- TiNbSi$_{2}$P$_{2}$ (P4mm, tetragonal): r²SCAN R(450 nm) 52 %, R(550 nm) 48 %, R(633 nm) 46 %, R(650 nm) 45 %
- Sc$_{3}$RhIn$_{3}$Si$_{2}$ (P$\bar{6}$2m, hexagonal): r²SCAN R(450 nm) 54 %, R(550 nm) 47 %, R(633 nm) 48 %, R(650 nm) 48 %